DFT results

Within LDA + Kubo-Greenwood on PBEsol geometries, Ta lattice sites left vacant at random in trigonal ditantalum nitride (#164) (concentration 9% on the tantalum sublattice, 6.1 per 100 sites overall, frozen ions, orientationally averaged) (remark: not checked against measurements) is found to have a residual (zero-temperature) resistivity of 124 micro-ohm cm and a residual resistivity per unit defect concentration of 20 μΩ cm per % of sites.

Randomly distributed O interstitials in tetragonal Al3Ru2 (#139) (6.0 defects per 100 lattice sites, static lattice, directionally averaged) was studied in PBEsol + Kubo-Greenwood (remark: not checked against measurements; over 15% unsure, as the sampled cells differ; a cell changed shape, which a film might not allow), where its residual (zero-temperature) resistivity equals 85.0 micro-ohm cm and its residual resistivity per unit defect concentration equals 14 μΩ cm per % of sites.

Randomly placed Ti atoms on Al sites in Ti3Al (P63/mmc) (6.2 per 100 lattice sites, or 25% of the Al sites, atoms at rest, averaged over directions) was studied in PBEsol + Kubo-Greenwood (remark: not checked against measurements; unreliable and perhaps mostly an artifact, as the method gives even the perfect crystal a sizable resistivity; the host has few or slow carriers, so it may be off severalfold), where its residual (zero-temperature) resistivity equals 151 micro-ohm cm and its residual resistivity per unit defect concentration equals 24 μΩ cm per % of sites.

Within PBEsol + Kubo-Greenwood, randomly distributed C interstitials in cubic tantalum (#229) (12.0 defects per 100 lattice sites, static lattice, directionally averaged) (remark: not checked against measurements) is found to have a residual (zero-temperature) resistivity of 61.5 micro-ohm cm and a residual resistivity per unit defect concentration of 5.1 μΩ cm per % of sites.

Within LDA + Kubo-Greenwood on PBEsol geometries, amorphous MoSi2 (a-MoSi2) (quenched from the melt, no thermal motion) (remark: the same calculation in r2SCAN missed its lab check on glasses; the true value may be far higher, owing to localization; such Si-rich glasses come out far too low; a learned potential made the glass) is found to have a residual electrical resistivity ρ_res of 384 micro-ohm cm.

Randomly distributed substitutional C on Si sites in cubic cobalt disilicide (#225) (concentration 4% on the silicon sublattice, 2.9 per 100 sites overall, frozen ions, orientationally averaged) was studied in PBEsol + Kubo-Greenwood (remark: not checked against measurements; many defects may have changed form on relaxing), where its residual (zero-temperature) resistivity equals 77.7 micro-ohm cm and its residual resistivity per unit defect concentration equals 27 μΩ cm per % of sites.

Antisite disorder in TiSi2 (Cmcm) (long-range order parameter 0.91, where 1 is ordered and 0 random, atoms at rest, averaged over directions) was studied in LDA + Kubo-Greenwood on PBEsol geometries (remark: not checked against measurements), where its residual (zero-temperature) resistivity equals 138 micro-ohm cm.

C lattice sites left vacant at random in cubic titanium carbide (#225) (concentration 6% on the carbon sublattice, 2.9 per 100 sites overall, frozen ions, orientationally averaged) was studied in LDA + Kubo-Greenwood on PBEsol geometries (remark: not checked against measurements), where its residual (zero-temperature) resistivity equals 173 micro-ohm cm and its residual resistivity per unit defect concentration equals 60 μΩ cm per % of sites.

Within LDA + Kubo-Greenwood on PBEsol geometries, Hf lattice sites left vacant at random in orthorhombic hafnium monosilicide (#62) (concentration 12% on the hafnium sublattice, 6.2 per 100 sites overall, frozen ions, orientationally averaged) (remark: not checked against measurements; spin-orbit coupling, which is left out, would probably raise it) is found to have a residual (zero-temperature) resistivity of 182 micro-ohm cm and a residual resistivity per unit defect concentration of 29 μΩ cm per % of sites.

Randomly distributed substitutional Pd on Si sites in hexagonal palladium silicide (#189) (concentration 17% on the silicon sublattice, 5.8 per 100 sites overall, frozen ions, orientationally averaged) was studied in PBEsol + Kubo-Greenwood (remark: not checked against measurements; part may come from the host's own distortion; many defects may have changed form on relaxing), where its residual (zero-temperature) resistivity equals 81.9 micro-ohm cm and its residual resistivity per unit defect concentration equals 14 μΩ cm per % of sites.

Within LDA + Kubo-Greenwood on PBEsol geometries, randomly distributed substitutional Al on Ca sites in cubic Al2Ca (#227) (concentration 18% on the calcium sublattice, 5.9 per 100 sites overall, frozen ions, orientationally averaged) (remark: not checked against measurements) is found to have a residual (zero-temperature) resistivity of 32.7 micro-ohm cm and a residual resistivity per unit defect concentration of 5.6 μΩ cm per % of sites.

Within r²SCAN + Kubo-Greenwood on PBEsol geometries, anti-site disordering in cubic ruthenium aluminide (#221) (LRO parameter 0.00, ordered = 1, random = 0, no phonons, orientation-averaged) (remark: not checked against measurements; run without spin, though such a defect may be magnetic; a cell changed shape, which a film might not allow) is found to have a residual (zero-temperature) resistivity of 192 micro-ohm cm.

Randomly placed B atoms on Si sites in NiSi2 (Fm-3m) (12.1 per 100 lattice sites, or 18% of the Si sites, atoms at rest, averaged over directions) was studied in r²SCAN + Kubo-Greenwood on PBEsol geometries (remark: not checked against measurements; over 15% unsure, as the sampled cells differ; the extrapolation to zero broadening is over 20% unsure), where its residual (zero-temperature) resistivity equals 43.0 micro-ohm cm and its residual resistivity per unit defect concentration equals 3.6 μΩ cm per % of sites.

Anti-site disordering in tetragonal copper dialuminide (#140) (LRO parameter 0.74, ordered = 1, random = 0, no phonons, orientation-averaged) was studied in PBEsol + Kubo-Greenwood (remark: not checked against measurements), where its residual (zero-temperature) resistivity equals 15.3 micro-ohm cm.

Within PBEsol + Kubo-Greenwood, randomly distributed substitutional Ta on Si sites in hexagonal tantalum disilicide (#180) (concentration 5% on the silicon sublattice, 3.2 per 100 sites overall, frozen ions, orientationally averaged) (remark: not checked against measurements) is found to have a residual (zero-temperature) resistivity of 114 micro-ohm cm and a residual resistivity per unit defect concentration of 36 μΩ cm per % of sites.

Randomly placed N vacancies in TiN (Fm-3m) (2.9 per 100 lattice sites, or 6% of the N sites, atoms at rest, averaged over directions) was studied in r²SCAN + Kubo-Greenwood on PBEsol geometries (remark: not checked against measurements), where its residual (zero-temperature) resistivity equals 42.2 micro-ohm cm and its residual resistivity per unit defect concentration equals 15 μΩ cm per % of sites.

Within LDA + Kubo-Greenwood on PBEsol geometries, randomly placed Si atoms on Cu sites in Cu (Fm-3m) (12.0 per 100 lattice sites, atoms at rest, averaged over directions) (remark: not checked against measurements) is found to have a residual (zero-temperature) resistivity of 26.7 micro-ohm cm and a residual resistivity per unit defect concentration of 2.2 μΩ cm per % of sites.

amorphous Ti54B36N10 (melt-quenched, atoms at rest) was studied in LDA + Kubo-Greenwood on PBEsol geometries (remark: the same calculation in r2SCAN missed its lab check on glasses; some light atoms bonded to each other; a learned potential made the glass), where its residual electrical resistivity ρ_res equals 205 micro-ohm cm.

Within PBEsol + Kubo-Greenwood, Pt lattice sites left vacant at random in orthorhombic platinum silicide (#62) (concentration 24% on the platinum sublattice, 12.0 per 100 sites overall, frozen ions, orientationally averaged) (remark: not checked against measurements; the perfect host distorts too; part may come from the host's own distortion; a cell changed shape, which a film might not allow) is found to have a residual (zero-temperature) resistivity of 197 micro-ohm cm and a residual resistivity per unit defect concentration of 16 μΩ cm per % of sites.

Within r²SCAN + Kubo-Greenwood on PBEsol geometries, Al lattice sites left vacant at random in tetragonal tantalum trialuminide (#139) (D0₂₂ structure, 6.2 defects per 100 lattice sites, i.e. 8% of the Al sublattice, static lattice, directionally averaged) (remark: not checked against measurements; unreliable and perhaps mostly an artifact, as the method gives even the perfect crystal a sizable resistivity; the host has few or slow carriers, so it may be off severalfold; spin-orbit coupling, which is left out, would probably raise it) is found to have a residual (zero-temperature) resistivity of 140 micro-ohm cm and a residual resistivity per unit defect concentration of 22 μΩ cm per % of sites.

Within LDA + Kubo-Greenwood on PBEsol geometries, randomly distributed substitutional Ni on Si sites in orthorhombic dinickel silicide (#62) (concentration 36% on the silicon sublattice, 12.0 per 100 sites overall, frozen ions, orientationally averaged) (remark: not checked against measurements; a cell changed shape, which a film might not allow) is found to have a residual (zero-temperature) resistivity of 60.2 micro-ohm cm and a residual resistivity per unit defect concentration of 5.0 μΩ cm per % of sites.

Within PBEsol + Kubo-Greenwood, randomly distributed O interstitials in cubic molybdenum (#229) (12.0 defects per 100 lattice sites, static lattice, directionally averaged) (remark: not checked against measurements) is found to have a residual (zero-temperature) resistivity of 73.7 micro-ohm cm and a residual resistivity per unit defect concentration of 6.1 μΩ cm per % of sites.

Anti-site disordering in trigonal Al3Pd2 (#164) (LRO parameter 0.75, ordered = 1, random = 0, no phonons, orientation-averaged) was studied in LDA + Kubo-Greenwood on PBEsol geometries (remark: not checked against measurements), where its residual (zero-temperature) resistivity equals 63.8 micro-ohm cm.

Within PBEsol + Kubo-Greenwood, randomly distributed N interstitials in hexagonal ruthenium (#194) (3.1 defects per 100 lattice sites, static lattice, directionally averaged) (remark: not checked against measurements) is found to have a residual (zero-temperature) resistivity of 14.1 micro-ohm cm and a residual resistivity per unit defect concentration of 4.5 μΩ cm per % of sites.